Relaxed structures from a DFT study of Si on Se's site in MgZn7Se8 (F-43m)

They can include metastable forms and reference structures, such as a clean host or a free molecule. Learned potentials proposed many of the starting structures, and made any amorphous part.

A periodic cell (Mg4Se31SiZn28, charge +1, atomic moments summing to 1.6 μB), relaxed in r2SCAN:
64
Lattice="0 11.4043 0 -11.4043 0 0 0 0 11.4043" pbc="T T T"
Mg -11.399 0.004 0.001
Zn -5.729 0.009 0.013
Zn -8.561 2.842 0.011
Zn -2.836 2.834 0.015
Zn -11.394 5.676 0.013
Zn -8.569 8.567 0.014
Zn -2.85 8.552 0.027
Se -4.274 1.421 1.428
Se -7.158 4.246 1.447
Se -1.421 4.27 1.429
Se -9.982 7.129 1.428
Se -7.133 9.982 1.429
Se -9.945 1.458 1.46
Se -4.245 7.157 1.453
Se -1.454 9.949 1.458
Zn -5.727 2.839 2.838
Zn -8.564 5.677 2.838
Zn -2.865 5.69 2.828
Zn -5.712 8.538 2.828
Zn -0.003 8.562 2.848
Zn -2.84 11.399 2.848
Zn 0.001 2.833 2.852
Zn -8.57 11.403 2.851
Se -7.165 1.455 4.234
Se -9.948 4.239 4.234
Se -1.469 7.145 4.233
Se -4.258 9.935 4.234
Se -1.428 1.42 4.273
Se -4.268 4.268 4.27
Se -7.136 7.136 4.27
Se -9.983 9.975 4.273
Zn -2.788 8.615 5.641
Mg -5.7 0.01 5.697
Zn -8.568 2.835 5.679
Zn -2.853 2.827 5.702
Mg -11.394 5.704 5.697
Zn -5.748 5.656 5.651
Zn -8.577 8.549 5.702
Zn -0.002 11.401 5.687
Se -9.981 1.421 7.122
Se -1.452 4.234 7.15
Se -7.131 4.272 7.126
Si -4.289 7.114 7.141
Se -7.17 9.952 7.149
Se -1.425 9.979 7.147
Se -4.245 1.459 7.158
Se -9.944 7.158 7.159
Zn -5.704 2.838 8.548
Zn -8.565 5.699 8.548
Zn -8.567 0.01 8.575
Zn -2.861 0.02 8.557
Zn -11.392 2.837 8.575
Zn -2.794 5.655 8.6
Zn -11.383 8.543 8.557
Zn -5.749 8.611 8.6
Se -1.457 1.458 9.944
Se -4.239 4.233 9.941
Se -7.17 7.164 9.94
Se -9.945 9.946 9.945
Se -7.129 1.433 9.977
Se -9.971 4.274 9.978
Se -1.418 7.139 9.987
Se -4.264 9.985 9.987
Mg -5.699 5.705 11.395

A periodic cell (Mg4Se31SiZn28, charge +3, atomic moments summing to 0.5 μB), relaxed in r2SCAN:
64
Lattice="0 11.4043 0 -11.4043 0 0 0 0 11.4043" pbc="T T T"
Mg -0.023 0.024 0.013
Zn -2.873 2.791 0.037
Mg -5.74 5.709 0.039
Zn -8.614 8.531 0.043
Zn -11.318 5.528 0.06
Zn -2.766 8.47 0.095
Zn -6.05 0.301 0.314
Se -9.955 1.478 1.442
Se -1.48 4.283 1.409
Se -10.066 7.12 1.402
Se -4.248 7.16 1.44
Se -4.277 1.376 1.475
Se -7.201 4.238 1.454
Se -7.126 9.919 1.455
Se -1.503 9.975 1.457
Zn -8.58 0.011 2.827
Zn -5.731 2.849 2.83
Zn -0.015 2.867 2.818
Zn -8.63 5.683 2.812
Zn -2.875 5.73 2.846
Zn -0.059 8.574 2.838
Zn -5.63 8.544 2.886
Zn -2.885 11.328 2.948
Se -7.176 1.458 4.218
Se -1.448 1.452 4.226
Se -9.969 4.235 4.231
Se -4.276 4.27 4.248
Se -7.172 7.149 4.212
Se -1.475 7.157 4.247
Se -9.979 9.97 4.206
Se -4.211 9.848 4.378
Zn -6.074 5.374 5.344
Zn -11.289 0.125 5.541
Mg -5.704 0.014 5.668
Zn -8.575 2.845 5.67
Zn -2.873 2.814 5.677
Mg -0.013 5.691 5.679
Zn -8.628 8.525 5.651
Zn -2.612 8.631 5.772
Se -9.997 1.483 7.105
Se -4.259 1.454 7.14
Se -1.504 4.232 7.127
Se -7.149 4.263 7.145
Se -9.958 7.154 7.128
Se -7.27 10 7.074
Se -1.196 10.139 7.068
Si -3.132 7.774 8.155
Zn -2.745 0.066 8.398
Zn -8.634 0.043 8.518
Zn -5.707 2.814 8.527
Zn -0.075 2.815 8.536
Zn -8.636 5.677 8.513
Zn -11.221 8.686 8.494
Zn -2.954 5.375 8.612
Zn -6.244 8.813 8.796
Se -4.032 9.52 9.501
Se -1.381 7.223 9.823
Se -7.159 1.426 9.937
Se -10.014 4.231 9.923
Se -1.511 1.44 9.95
Se -4.345 4.151 10.037
Se -7.268 7.089 9.98
Se -9.902 9.997 9.995
Zn -8.586 2.864 11.389

A periodic cell (Mg4Se31SiZn28, charge +4), relaxed in r2SCAN:
64
Lattice="0 11.4043 0 -11.4043 0 0 0 0 11.4043" pbc="T T T"
Zn -8.532 2.824 0.037
Zn -11.355 5.735 0.016
Mg -5.682 5.716 0.13
Zn -2.813 8.576 0.057
Zn -8.693 8.751 0.177
Zn -2.539 2.595 0.304
Se -4.276 1.44 1.431
Se -1.397 4.342 1.441
Se -9.93 7.129 1.425
Se -7.062 10 1.416
Se -1.409 9.985 1.431
Se -9.931 1.457 1.454
Se -7.137 4.224 1.465
Se -4.195 7.181 1.462
Zn -8.524 0.016 2.829
Zn -2.799 0.028 2.825
Zn -11.37 2.862 2.832
Zn -8.507 5.707 2.822
Zn -11.354 8.595 2.812
Zn -5.652 8.555 2.821
Zn -5.67 2.88 2.862
Zn -2.852 5.738 2.866
Se -7.108 1.462 4.222
Se -9.92 4.282 4.199
Se -7.126 7.192 4.24
Se -1.399 7.17 4.197
Se -4.223 9.977 4.197
Se -1.386 1.448 4.257
Se -4.218 4.285 4.297
Se -9.946 10.007 4.252
Zn -2.459 8.927 5.347
Zn -5.93 5.512 5.386
Zn -8.727 2.675 5.479
Zn -11.357 0.033 5.674
Mg -5.648 0.016 5.681
Zn -2.81 2.814 5.69
Mg -11.349 5.744 5.665
Zn -8.568 8.587 5.671
Se -9.938 1.432 7.127
Se -4.205 1.464 7.133
Se -1.371 4.225 7.084
Se -9.936 7.208 7.125
Se -7.147 9.974 7.103
Se -1.372 10.03 7.143
Se -7.135 4.326 7.19
Si -5.607 6.037 8.173
Zn -8.504 0.03 8.529
Zn -2.858 0.018 8.524
Zn -5.736 2.666 8.495
Zn -11.354 2.845 8.523
Zn -11.347 8.586 8.523
Zn -8.813 5.675 8.552
Zn -2.335 5.461 8.804
Zn -5.927 8.885 8.777
Se -4.42 4.527 9.619
Se -1.464 1.498 9.896
Se -7.133 7.056 9.862
Se -9.886 9.966 9.902
Se -7.109 1.416 9.997
Se -9.998 4.232 10.028
Se -1.346 7.209 10.004
Se -4.211 9.979 9.977
Mg -11.367 0.029 11.35
Zn -5.658 0.009 11.386

A periodic cell (Mg4Se31SiZn28, charge +3, atomic moments summing to 0.5 μB), relaxed in r2SCAN:
64
Lattice="0 11.4043 0 -11.4043 0 0 0 0 11.4043" pbc="T T T"
Zn -8.536 2.851 0.029
Zn -8.539 8.576 0.018
Zn -5.692 0.028 0.078
Zn -2.846 2.808 0.069
Zn -11.358 5.729 0.079
Mg -5.709 5.746 0.068
Zn -2.862 8.602 0.091
Se -1.36 4.224 1.393
Se -9.915 7.145 1.434
Se -7.111 9.98 1.449
Se -4.252 1.431 1.514
Se -9.922 1.46 1.465
Se -7.196 4.288 1.478
Se -4.239 7.198 1.48
Se -1.45 10.018 1.457
Zn -5.859 2.773 2.74
Zn -2.702 5.77 2.668
Zn -11.274 8.701 2.739
Zn -8.526 0.017 2.861
Zn -11.374 2.812 2.871
Zn -8.592 5.694 2.906
Zn -5.7 8.574 2.877
Zn -2.825 11.38 2.925
Se -1.266 7.184 4.03
Se -4.183 4.434 4.228
Se -1.404 1.425 4.321
Se -7.137 1.463 4.284
Se -9.961 4.214 4.283
Se -7.144 7.145 4.298
Se -4.221 9.898 4.277
Se -9.939 10.016 4.298
Zn -2.743 8.438 5.489
Zn -2.944 2.749 5.619
Zn -8.59 2.81 5.703
Zn -6.031 5.591 5.724
Mg -11.358 5.779 5.651
Zn -8.589 8.544 5.72
Zn -0.059 11.31 5.726
Mg -5.66 11.391 5.709
Si -3.635 6.103 6.019
Se -1.957 4.708 6.951
Se -10.001 1.37 7.112
Se -1.492 9.842 7.096
Se -7.17 9.964 7.142
Se -4.241 1.468 7.17
Se -7.195 4.182 7.211
Se -9.951 7.164 7.181
Zn -8.566 5.728 8.54
Zn -2.834 11.365 8.472
Zn -5.719 2.77 8.588
Zn -11.377 8.572 8.552
Zn -8.559 11.39 8.578
Zn -11.084 2.567 8.854
Zn -6.016 8.927 8.917
Zn -2.612 5.457 9.16
Se -1.503 1.472 9.898
Se -7.132 1.398 10.02
Se -9.958 4.319 10.002
Se -7.159 7.144 9.954
Se -9.948 9.947 9.959
Se -4.23 10.037 10.015
Se -4.33 4.167 10.061
Se -1.373 7.207 10.088
Mg 0.001 0.039 11.391

A periodic cell (Mg4Se31SiZn28, charge +3, atomic moments summing to 0.5 μB), relaxed in r2SCAN:
64
Lattice="0 11.4043 0 -11.4043 0 0 0 0 11.4043" pbc="T T T"
Zn -8.541 2.817 0.03
Zn -2.824 2.845 0.032
Zn -11.398 5.675 0.039
Zn -5.68 11.333 0.042
Mg -5.679 5.708 0.051
Zn -8.586 8.537 0.06
Zn -2.817 8.522 0.072
Se -4.257 1.415 1.387
Se -9.939 1.45 1.48
Se -7.115 4.211 1.48
Se -1.413 4.271 1.469
Se -10.022 7.135 1.488
Se -4.222 7.148 1.5
Se -7.146 9.943 1.451
Se -1.396 9.921 1.459
Zn -8.869 5.359 2.562
Zn -2.691 0.116 2.737
Zn -5.685 2.75 2.842
Zn -5.575 8.662 2.793
Zn -11.395 2.826 2.88
Zn -2.827 5.701 2.877
Zn -8.585 11.374 2.858
Zn -0.075 8.524 2.956
Se -4.202 10.181 4.092
Se -7.223 1.477 4.223
Se -1.363 1.414 4.312
Se -9.976 4.246 4.324
Se -4.21 4.168 4.255
Se -1.596 7.203 4.35
Se -9.974 9.938 4.302
Se -6.659 7.353 4.729
Zn -5.95 5.152 5.487
Mg -5.643 0.164 5.623
Zn -2.932 8.795 5.62
Zn -8.59 2.794 5.733
Zn -2.807 2.776 5.744
Mg -0.037 5.775 5.718
Zn -0.004 11.345 5.732
Zn -8.632 8.608 5.801
Si -5.295 8.235 6.474
Se -9.965 1.36 7.147
Se -6.986 9.955 7.112
Se -4.201 1.449 7.207
Se -7.178 4.177 7.229
Se -1.398 4.203 7.155
Se -9.921 7.144 7.183
Se -1.452 9.951 7.154
Zn -11.402 8.526 8.528
Zn -11.373 2.789 8.585
Zn -5.666 2.778 8.592
Zn -8.617 5.659 8.592
Zn -2.819 11.398 8.589
Zn -8.641 0.125 8.739
Zn -2.482 5.334 8.915
Zn -5.769 8.499 8.89
Se -9.923 9.895 9.932
Se -7.083 1.399 10.039
Se -1.45 1.446 9.975
Se -9.984 4.236 10.019
Se -4.264 4.225 9.979
Se -7.244 7.074 10.034
Se -1.387 7.133 10.007
Se -4.223 9.933 10.019
Mg -11.364 11.388 11.4

A periodic cell (Mg4Se31SiZn28, charge +2), relaxed in r2SCAN with forces of up to 0.11 eV/Å left:
64
Lattice="0 11.4043 0 -11.4043 0 0 0 0 11.4043" pbc="T T T"
Zn -8.547 2.879 0.036
Zn -5.664 0.04 0.08
Zn -11.374 5.707 0.102
Mg -5.645 5.688 0.059
Zn -8.601 8.53 0.056
Zn -2.796 8.523 0.083
Se -9.945 1.476 1.449
Se -4.256 1.529 1.393
Se -1.363 9.947 1.424
Se -7.19 10.042 1.358
Se -7.091 4.197 1.477
Se -1.454 4.296 1.451
Se -9.936 7.12 1.523
Se -4.213 7.167 1.473
Zn -2.689 0.161 2.677
Zn -5.636 8.739 2.68
Zn -11.376 2.893 2.84
Zn -8.466 5.627 2.83
Zn -8.586 0.018 2.856
Zn -5.684 2.817 2.934
Zn -2.881 5.694 2.915
Zn -0.014 8.549 2.899
Se -4.171 10.192 3.949
Se -9.907 4.276 4.246
Se -6.918 7.261 4.196
Se -7.175 1.411 4.276
Se -1.368 1.464 4.272
Se -1.509 7.192 4.26
Se -9.967 9.977 4.304
Se -4.317 4.278 4.372
Zn -3.118 8.597 5.473
Zn -8.577 8.454 5.589
Mg -5.588 11.393 5.618
Zn -8.629 2.757 5.66
Zn -2.859 2.812 5.676
Mg -11.4 5.751 5.67
Zn -0.112 11.296 5.698
Zn -5.712 5.354 6.118
Si -5.207 7.6 6.114
Se -6.627 9.395 6.931
Se -10.049 1.352 7.095
Se -1.415 4.221 7.115
Se -9.907 7.16 7.142
Se -1.585 9.874 7.051
Se -4.227 1.434 7.16
Se -7.316 4.076 7.251
Zn -0.04 8.558 8.434
Zn -5.687 2.782 8.534
Zn -2.822 11.394 8.522
Zn -11.4 2.822 8.557
Zn -8.634 5.667 8.583
Zn -8.819 0.304 8.837
Zn -2.482 5.399 8.859
Zn -5.948 8.778 9.139
Se -1.464 1.451 9.934
Se -4.27 4.258 9.896
Se -9.93 9.886 9.876
Se -7.088 1.429 10.017
Se -10.02 4.263 10.024
Se -1.354 7.155 10
Se -7.232 7.056 10.051
Se -4.195 10.017 10.085
Mg -11.358 -0.001 11.361
Zn -2.84 2.888 11.374

A periodic cell (Mg4Se31SiZn28, charge +2), relaxed in r2SCAN:
64
Lattice="0 11.4043 0 -11.4043 0 0 0 0 11.4043" pbc="T T T"
Mg -5.692 5.72 0.043
Zn -0.091 5.731 0.007
Zn -2.847 8.563 0.032
Zn -5.725 11.401 0.018
Zn -2.824 2.784 0.092
Se -9.954 7.142 1.324
Se -7.127 9.973 1.439
Se -1.464 10.026 1.402
Se -4.265 1.356 1.488
Se -9.946 1.476 1.452
Se -7.198 4.286 1.465
Se -1.454 4.27 1.458
Se -4.245 7.184 1.474
Zn -6.022 2.55 2.548
Zn -11.251 8.722 2.663
Zn -8.551 0.029 2.842
Zn -0.025 2.825 2.85
Zn -8.654 5.726 2.827
Zn -2.713 5.877 2.817
Zn -5.679 8.577 2.866
Zn -2.861 11.302 2.947
Se -1.152 7.253 4.013
Se -9.925 4.194 4.212
Se -7.227 7.19 4.246
Se -7.146 1.442 4.301
Se -1.478 1.448 4.28
Se -4.17 9.794 4.336
Se -9.969 10.061 4.264
Se -4.019 4.823 4.763
Zn -6.228 5.455 5.504
Mg -11.298 5.765 5.595
Zn -2.619 8.343 5.635
Zn -0.055 0.009 5.69
Zn -8.62 2.812 5.719
Zn -8.649 8.597 5.719
Mg -5.6 11.37 5.681
Zn -2.759 2.843 5.809
Si -3.361 6.27 6.597
Se -10.069 1.46 7.129
Se -1.426 4.426 7.126
Se -7.203 10.019 7.118
Se -1.444 9.961 7.105
Se -4.244 1.499 7.156
Se -7.228 4.204 7.22
Se -9.974 7.201 7.184
Zn -8.654 0.031 8.547
Zn -2.835 0.024 8.503
Zn -5.742 2.769 8.593
Zn -11.374 2.905 8.624
Zn -8.633 5.737 8.561
Zn -0.083 8.544 8.579
Zn -3.179 5.612 8.817
Zn -6.021 8.922 8.846
Se -1.475 1.506 9.909
Se -7.13 7.133 9.913
Se -9.966 9.916 9.93
Se -7.19 1.393 9.998
Se -10.006 4.334 10.016
Se -1.55 7.096 9.962
Se -4.25 10.025 9.977
Se -4.359 4.065 10.119
Mg -11.388 0.048 11.346
Zn -8.59 2.876 11.395
Zn -8.525 8.558 11.369

A periodic cell (Mg4Se31SiZn28, charge +1, atomic moments summing to 0.6 μB), relaxed in r2SCAN:
64
Lattice="0 11.4043 0 -11.4043 0 0 0 0 11.4043" pbc="T T T"
Se -9.92 1.45 1.424
Se -4.261 1.406 1.384
Se -7.132 4.218 1.427
Se -1.411 4.262 1.389
Se -9.95 7.11 1.413
Se -4.219 7.141 1.438
Se -1.428 9.94 1.405
Se -7.108 9.961 1.39
Zn -2.806 0.005 2.801
Zn -11.375 2.841 2.814
Zn -5.691 2.822 2.821
Zn -8.522 5.662 2.819
Zn -2.819 5.692 2.827
Zn -11.372 8.561 2.811
Zn -5.667 8.558 2.811
Zn -8.524 11.399 2.813
Se -7.138 1.441 4.215
Se -1.395 1.425 4.24
Se -9.916 4.228 4.209
Se -1.414 7.166 4.175
Se -9.939 9.972 4.236
Se -4.2 9.955 4.171
Se -4.259 4.272 4.257
Se -7.078 7.125 4.259
Mg -11.363 5.727 5.636
Zn -8.552 2.811 5.661
Zn -2.861 2.804 5.656
Zn -5.754 5.599 5.713
Zn -8.547 8.536 5.665
Zn -2.809 8.527 5.654
Zn -11.373 11.391 5.656
Mg -5.662 11.381 5.65
Si -4.493 7.391 6.815
Se -9.942 1.386 7.095
Se -4.218 1.43 7.131
Se -7.149 4.215 7.121
Se -1.416 4.219 7.079
Se -9.915 7.144 7.13
Se -7.119 9.905 7.114
Se -1.391 9.985 7.067
Zn -11.366 2.797 8.517
Zn -5.691 2.798 8.503
Zn -8.562 5.666 8.529
Zn -11.367 8.573 8.468
Zn -8.52 11.377 8.538
Zn -2.831 11.361 8.513
Zn -5.77 8.46 8.591
Zn -2.509 5.375 8.831
Se -7.101 1.404 9.949
Se -1.457 1.447 9.895
Se -9.978 4.246 9.947
Se -4.256 4.217 9.92
Se -1.386 7.154 9.948
Se -9.928 9.932 9.904
Se -4.268 9.926 9.922
Se -7.208 7.115 9.963
Mg -11.38 0.006 11.356
Zn -8.533 2.831 11.373
Zn -2.83 2.814 11.391
Zn -11.366 5.675 11.401
Mg -5.688 5.704 11.394
Zn -8.57 8.557 11.398
Zn -2.863 8.551 11.403
Zn -5.69 11.37 11.367

A periodic cell (Mg4Se31SiZn28, charge +1, atomic moments summing to 0.6 μB), relaxed in r2SCAN with forces of up to 0.11 eV/Å left:
64
Lattice="0 11.4043 0 -11.4043 0 0 0 0 11.4043" pbc="T T T"
Zn -5.706 0.002 0.037
Zn -8.556 2.822 0.031
Zn -2.838 2.821 0.04
Mg -5.687 5.694 0.047
Zn -0.012 5.677 0.033
Zn -8.578 8.535 0.036
Zn -2.828 8.526 0.044
Se -9.977 7.112 1.445
Se -7.107 9.943 1.428
Se -1.444 9.962 1.443
Se -9.934 1.438 1.476
Se -4.283 1.436 1.451
Se -7.172 4.242 1.475
Se -1.425 4.262 1.452
Se -4.229 7.156 1.483
Zn -2.825 0.023 2.839
Zn -11.381 8.594 2.847
Zn -8.523 11.377 2.842
Zn -11.377 2.843 2.867
Zn -5.732 2.856 2.874
Zn -8.556 5.679 2.882
Zn -2.822 5.713 2.873
Zn -5.664 8.553 2.889
Se -1.423 7.189 4.221
Se -4.199 9.981 4.219
Se -1.408 1.438 4.276
Se -7.163 1.452 4.252
Se -9.946 4.238 4.267
Se -4.265 4.299 4.322
Se -7.108 7.117 4.31
Se -9.953 9.99 4.28
Zn -11.374 0.026 5.695
Mg -5.657 0.021 5.681
Zn -8.58 2.815 5.7
Zn -2.838 2.819 5.716
Mg -0.007 5.714 5.695
Zn -8.591 8.514 5.695
Zn -2.841 8.595 5.715
Zn -5.8 5.619 5.792
Si -3.988 6.904 6.859
Se -9.989 1.438 7.149
Se -7.167 9.96 7.118
Se -1.383 10.014 7.112
Se -4.243 1.468 7.178
Se -7.183 4.208 7.182
Se -1.476 4.257 7.166
Se -9.961 7.154 7.174
Zn -2.813 0.021 8.516
Zn -0.032 8.546 8.548
Zn -5.717 2.813 8.591
Zn -0.007 2.855 8.591
Zn -8.607 5.669 8.553
Zn -8.591 11.401 8.577
Zn -2.904 5.612 8.658
Zn -6.01 8.858 8.864
Se -9.943 9.912 9.947
Se -7.138 1.389 9.998
Se -1.459 1.457 9.957
Se -4.274 4.184 10.009
Se -9.985 4.265 10.013
Se -7.176 7.111 9.957
Se -1.449 7.109 9.976
Se -4.225 9.986 9.979
Mg -11.379 0.001 11.394

A periodic cell (Mg4Se31SiZn28, charge +4), relaxed in r2SCAN:
64
Lattice="0 11.4043 0 -11.4043 0 0 0 0 11.4043" pbc="T T T"
Mg -5.743 5.682 0.029
Zn -8.605 8.518 0.013
Zn -11.249 5.471 0.175
Zn -2.852 8.512 0.189
Zn -6.024 0.25 0.259
Se -9.968 1.443 1.444
Se -4.294 1.414 1.408
Se -7.203 4.217 1.438
Se -1.49 4.245 1.418
Se -10.021 7.118 1.415
Se -7.16 9.921 1.429
Se -4.287 7.13 1.47
Se -1.474 9.963 1.467
Zn -5.757 2.823 2.822
Zn -0.024 2.823 2.823
Zn -8.602 5.664 2.815
Zn -2.9 5.68 2.828
Zn -5.715 8.519 2.847
Zn -0.04 8.533 2.821
Zn -8.595 11.388 2.831
Zn -2.898 11.382 2.835
Se -7.203 1.438 4.212
Se -1.489 1.421 4.244
Se -9.971 4.21 4.205
Se -4.294 4.243 4.239
Se -7.178 7.129 4.235
Se -1.466 7.105 4.205
Se -10.001 9.931 4.24
Se -4.301 9.944 4.236
Zn -6.083 5.342 5.354
Zn -2.608 8.782 5.371
Zn -11.239 0.177 5.461
Mg -5.734 0.035 5.677
Zn -8.606 2.81 5.662
Zn -2.894 2.832 5.683
Mg -11.383 5.678 5.657
Zn -8.591 8.527 5.678
Se -10.021 1.414 7.118
Se -4.28 1.474 7.127
Se -7.188 4.226 7.132
Se -1.46 4.224 7.092
Se -9.931 7.119 7.113
Se -7.219 9.971 7.096
Se -1.447 9.908 7.222
Si -2.976 8.23 8.225
Zn -8.598 0.008 8.517
Zn -2.857 0.185 8.517
Zn -5.719 2.835 8.521
Zn -0.038 2.831 8.523
Zn -8.605 5.665 8.523
Zn -11.156 8.527 8.565
Zn -2.613 5.365 8.779
Zn -6.181 8.836 8.851
Se -4.104 9.741 9.74
Se -7.158 1.425 9.927
Se -1.476 1.48 9.948
Se -10.004 4.238 9.938
Se -4.312 4.239 9.939
Se -1.443 7.205 9.921
Se -7.239 7.087 9.968
Se -9.919 9.976 9.972
Mg -0.024 0.011 11.4
Zn -8.591 2.825 11.397
Zn -2.901 2.838 11.38

A periodic cell (Mg4Se31SiZn28, charge +1, atomic moments summing to 0.6 μB), relaxed in r2SCAN:
64
Lattice="0 11.4043 0 -11.4043 0 0 0 0 11.4043" pbc="T T T"
Zn -2.83 2.814 0.028
Zn -8.543 2.858 0.028
Mg -5.707 5.696 0.025
Zn -8.59 8.575 0.027
Zn -2.826 8.578 0.005
Se -4.281 1.405 1.408
Se -1.414 4.27 1.422
Se -9.999 7.123 1.408
Se -4.229 7.175 1.434
Se -7.133 9.989 1.422
Se -1.431 9.973 1.436
Se -9.93 1.473 1.474
Se -7.156 4.247 1.494
Zn -2.822 0.016 2.827
Zn -5.7 2.819 2.842
Zn -8.585 5.704 2.84
Zn -2.812 5.746 2.812
Zn -11.389 8.582 2.826
Zn -5.657 8.591 2.812
Zn -8.536 0.024 2.865
Zn -11.38 2.868 2.866
Se -1.424 7.184 4.198
Se -4.219 9.978 4.198
Se -1.415 1.441 4.264
Se -7.147 1.47 4.268
Se -9.932 4.256 4.267
Se -4.224 4.282 4.259
Se -7.122 7.18 4.259
Se -9.962 9.989 4.263
Zn -5.976 5.429 5.42
Zn -2.876 8.527 5.638
Zn -11.4 0.003 5.671
Zn -8.575 2.827 5.721
Zn -2.835 2.818 5.729
Mg -0.024 5.717 5.696
Zn -8.586 8.57 5.728
Mg -5.686 11.378 5.697
Se -9.987 1.415 7.135
Se -1.418 9.986 7.092
Se -4.243 1.446 7.157
Se -7.128 4.276 7.171
Se -1.49 4.261 7.172
Se -9.956 7.16 7.158
Se -7.142 9.911 7.173
Si -4.027 7.375 7.326
Zn -0.015 8.571 8.525
Zn -2.833 11.388 8.526
Zn -5.683 2.809 8.571
Zn -0.023 2.835 8.557
Zn -2.923 5.615 8.641
Zn -8.597 5.718 8.573
Zn -5.787 8.474 8.641
Zn -8.566 11.38 8.557
Se -1.468 1.445 9.937
Se -1.447 7.136 9.949
Se -9.959 9.937 9.936
Se -4.269 9.955 9.948
Se -7.15 1.423 9.969
Se -4.271 4.181 10.011
Se -9.981 4.252 9.971
Se -7.224 7.13 10.012
Mg -11.376 0.028 11.393
Zn -0.004 5.671 11.384
Zn -5.733 11.399 11.384

A periodic cell (Mg4Se31SiZn28, charge +1, atomic moments summing to 0.5 μB), relaxed in r2SCAN:
64
Lattice="0 11.4043 0 -11.4043 0 0 0 0 11.4043" pbc="T T T"
Mg -0.003 0.013 0
Zn -8.555 2.841 0.008
Zn -2.816 2.84 0.003
Zn -11.335 5.647 0.039
Mg -5.704 5.677 0.016
Zn -8.653 8.559 0.044
Zn -5.963 0.236 0.24
Se -4.249 1.417 1.426
Se -1.411 4.271 1.439
Se -4.217 7.159 1.415
Se -7.127 9.937 1.434
Se -1.492 9.944 1.408
Se -9.935 1.458 1.463
Se -7.174 4.233 1.481
Se -10.011 7.129 1.488
Zn -2.822 5.742 2.839
Zn -5.603 8.559 2.839
Zn -8.546 0.011 2.857
Zn -5.706 2.832 2.851
Zn -11.377 2.867 2.861
Zn -8.578 5.697 2.865
Zn -0.099 8.549 2.868
Zn -2.818 11.385 2.861
Se -9.985 9.979 4.204
Se -4.218 9.974 4.233
Se -7.164 1.47 4.256
Se -1.414 1.456 4.258
Se -9.953 4.265 4.274
Se -4.249 4.272 4.26
Se -7.113 7.17 4.252
Se -1.539 7.209 4.297
Zn -5.994 5.418 5.424
Zn -11.295 0.09 5.623
Zn -2.827 2.843 5.734
Zn -8.556 2.871 5.709
Mg -0.072 5.708 5.701
Zn -8.643 8.546 5.662
Mg -5.697 11.391 5.69
Zn -2.878 8.66 5.822
Se -1.213 10.064 7.043
Se -4.218 1.421 7.145
Se -9.983 1.505 7.132
Se -9.953 7.134 7.134
Se -7.277 9.983 7.099
Se -7.107 4.263 7.181
Se -1.554 4.311 7.2
Si -3.935 7.748 7.721
Zn -2.73 11.363 8.426
Zn -8.631 0.032 8.546
Zn -0.09 2.877 8.537
Zn -8.647 5.657 8.548
Zn -6.163 8.434 8.52
Zn -11.369 8.562 8.531
Zn -5.609 2.82 8.557
Zn -2.959 5.77 8.662
Se -4.047 9.516 9.482
Se -7.124 1.429 9.937
Se -1.486 1.427 9.93
Se -9.994 4.208 9.977
Se -4.243 4.204 10.001
Se -7.318 7.066 10.042
Se -1.269 7.062 9.994
Se -9.945 9.961 9.951
Zn -2.75 8.444 11.347

A periodic cell (Mg4Se31SiZn28, charge +3, atomic moments summing to 0.5 μB), relaxed in r2SCAN:
64
Lattice="0 11.4043 0 -11.4043 0 0 0 0 11.4043" pbc="T T T"
Zn -2.87 2.8 0.023
Mg -5.724 5.68 0.043
Zn -8.604 8.533 0.022
Zn -2.861 8.534 0.093
Zn -5.988 0.224 0.237
Zn -11.183 5.418 0.232
Se -4.266 1.364 1.436
Se -9.946 1.457 1.426
Se -7.194 4.21 1.441
Se -1.487 4.275 1.438
Se -10.04 7.137 1.434
Se -4.253 7.149 1.448
Se -7.129 9.915 1.438
Se -1.468 9.936 1.44
Zn -5.731 2.808 2.812
Zn -0.003 2.83 2.818
Zn -8.596 5.673 2.811
Zn -8.573 11.401 2.818
Zn -2.867 5.748 2.877
Zn -5.654 8.536 2.877
Zn -0.08 8.541 2.89
Zn -2.862 11.323 2.892
Se -7.178 1.444 4.215
Se -1.443 1.434 4.213
Se -9.961 4.226 4.215
Se -4.274 4.245 4.219
Se -7.158 7.129 4.219
Se -9.97 9.961 4.211
Se -1.525 7.18 4.318
Se -4.221 9.877 4.321
Zn -6.05 5.354 5.34
Zn -11.289 0.115 5.546
Zn -8.596 8.531 5.65
Mg -5.702 0.005 5.659
Zn -8.567 2.837 5.665
Zn -2.872 2.809 5.652
Mg -11.399 5.701 5.659
Zn -2.719 8.681 5.826
Se -9.957 1.449 7.102
Se -4.257 1.466 7.116
Se -1.466 4.209 7.09
Se -7.144 4.26 7.138
Se -9.937 7.147 7.115
Se -7.198 9.94 7.088
Se -1.232 10.17 7.066
Si -3.427 7.964 8.204
Zn -2.735 0.139 8.422
Zn -11.261 8.67 8.424
Zn -5.704 2.808 8.513
Zn -0.019 2.814 8.514
Zn -8.597 5.699 8.513
Zn -8.591 11.388 8.512
Zn -2.73 5.3 8.745
Zn -6.109 8.677 8.744
Se -1.597 7.284 9.671
Se -4.116 9.793 9.665
Se -7.148 1.409 9.923
Se -9.995 4.254 9.924
Se -1.46 1.481 9.955
Se -4.328 4.158 10.005
Se -7.246 7.076 10.003
Se -9.921 9.947 9.956
Mg -0.001 -0.001 11.394
Zn -8.572 2.83 11.37
